[LAK] ScAuCd (P4/mmm) (remark: doubtful: it includes the strain energy of another functional's geometry): formation energy = -0.4 eV/atom
[r2SCAN+rVV10] In2As2TeSSe4 (P3m1), 1 + 1 superlattice: formation energy = -0.3 eV/atom